Simulation summary

r2SCAN+D3(BJ) gives a neutral K monovacancy in RbKAuSb (space group No. 40) (32-atom cell, from the pure elements) a formation energy E<sub>f</sub> of 1.75 eV.
PBEsol predicts that a neutral Se monovacancy (site 4 of 4) in CsCr<sub>5</sub>Se<sub>8</sub> (space group No. 12) (28-atom cell, from the pure elements) (remark: doubtful: it relaxed to a cell whose proportions differ from the given one's by over 8%) has a formation energy E<sub>f</sub> of 2.48 eV.
PBEsol predicts that the neutral Na self-interstitial in KNa<sub>2</sub>Ag<sub>3</sub>P<sub>2</sub> (space group No. 166) (32-atom cell, from the pure elements) has a formation energy E<sub>f</sub> of 0.99 eV.
mBEEF gives a neutral Rh monovacancy in Y<sub>2</sub>HfRh<sub>2</sub> (space group No. 127) (30-atom cell, from the pure elements) (remark: doubtful: it includes the strain energy of another functional's geometry) a formation energy E<sub>f</sub> of 2.36 eV.
PBEsol predicts that a neutral vacancy on the Ta sublattice in Ta2NbWRu2 (space group Cmmm, No. 65) (relative to the pure elements, supercell of 24 atoms) has a formation energy E<sub>f</sub> of 2.71 eV.
SevenNet-0 (machine-learned potential) gives the neutral C interstitial in YCu<sub>3</sub>O<sub>4</sub> (space group No. 223) (32-atom cell, from the pure elements) a formation energy E<sub>f</sub> of 2.70 eV.
HSE06 predicts that H_{i}^{0} in double perovskite Ba2MgO6U (relative to the pure elements, supercell of 40 atoms) (remark: doubtful: it includes the strain energy of another functional's geometry) has a formation energy E<sub>f</sub> of 0.51 eV.
r²SCAN gives a neutral W-on-Mo antisite (site 2 of 8) in WMo<sub>9</sub>Ge<sub>4</sub>Si<sub>2</sub> (space group No. 1) (32-atom cell, from the pure elements) a formation energy E<sub>f</sub> of 0.49 eV.
PBEsol gives a neutral K interstitial in KBaVF6 (space group P3m1) (27-atom cell, from the pure elements) a formation energy E<sub>f</sub> of 1.63 eV.
PET-OMAD-S (machine-learned potential) gives a neutral Y vacancy in YPdAuAg (space group I-4m2) (32-atom cell, from the pure elements) a formation energy E<sub>f</sub> of 3.19 eV.
PBEsol gives a neutral Cs monovacancy in CsKO<sub>2</sub> (space group No. 15) (32-atom cell, from the pure elements) (remark: doubtful: the cell's symmetry or starting geometry may have kept it from a lower structure) a formation energy E<sub>f</sub> of 2.07 eV.
HSE06 gives a neutral Co vacancy (16-fold site) in HfCo5 (space group F-43m) (24-atom cell, Co-rich) (remark: doubtful: it includes the strain energy of another functional's geometry) a formation energy E<sub>f</sub> of 1.48 eV.
r2SCAN+SOC gives a neutral Ga-on-Sn antisite in Ba5Ga2Al3Sn (space group P-6m2) (44-atom cell, from the pure elements) (remark: doubtful: it includes the strain energy of another functional's geometry) a formation energy E<sub>f</sub> of 1.48 eV.
HSE06 gives a neutral Al-on-Ti antisite in Zr<sub>2</sub>TiAl<sub>3</sub> (space group No. 194) (36-atom cell, from the pure elements) (remark: doubtful: it includes the strain energy of another functional's geometry) a formation energy E<sub>f</sub> of -1.15 eV.
HSE06 predicts that a neutral Mo monovacancy in C15 HfMo<sub>2</sub> (24-atom cell, Hf-rich) (remark: doubtful: it includes the strain energy of another functional's geometry) has a formation energy E<sub>f</sub> of 3.81 eV.
PET-OMat-S (machine-learned potential) predicts that a neutral W monovacancy in TaW<sub>2</sub> (space group No. 139) (27-atom cell, W-rich) has a formation energy E<sub>f</sub> of 4.07 eV.
SevenNet-0 (machine-learned potential) predicts that a neutral Ga interstitial in Co2GaGe2 (space group P-3m1) (30-atom cell, from the pure elements) has a formation energy E<sub>f</sub> of 1.99 eV.
r2SCAN+rVV10 predicts that the neutral H interstitial in strontium stannate (space group No. 11) (30-atom cell, from the pure elements) has a formation energy E<sub>f</sub> of 0.60 eV.
r²SCAN predicts that a neutral Ga-on-Ag antisite in Sc<sub>4</sub>Au<sub>2</sub>AgGa (space group No. 166) (32-atom cell, from the pure elements) has a formation energy E<sub>f</sub> of -0.68 eV.
SevenNet-0 (machine-learned potential) gives a neutral As monovacancy in Al<sub>4</sub>P<sub>3</sub>As (space group No. 38) (32-atom cell, from the pure elements) a formation energy E<sub>f</sub> of 3.55 eV.
PBEsol predicts that a neutral Zn monovacancy in Zr<sub>3</sub>Pd<sub>3</sub>Zn<sub>2</sub>Al (space group No. 38) (27-atom cell, from the pure elements) (remark: doubtful: it relaxed to a cell whose proportions differ from the given one's by over 8%) has a formation energy E<sub>f</sub> of 2.05 eV.
AM05 predicts that a neutral Cs vacancy (site 2 of 2) in Cs3As2Cl9 (space group P-3m1) (28-atom cell, from the pure elements) (remark: doubtful: it includes the strain energy of another functional's geometry) has a formation energy E<sub>f</sub> of 5.37 eV.
HSE06 predicts that a neutral Se monovacancy (site 1 of 6) in WMo<sub>3</sub>S<sub>2</sub>Se<sub>6</sub> (space group No. 6) (24-atom cell, from the pure elements) (remark: doubtful: it includes the strain energy of another functional's geometry) has a formation energy E<sub>f</sub> of 3.00 eV.
r2SCAN+rVV10 gives the neutral Cr self-interstitial in MgCrF<sub>6</sub> (space group No. 149) (24-atom cell, from the pure elements) (remark: doubtful: it includes the strain energy of another functional's geometry) a formation energy E<sub>f</sub> of -6.65 eV.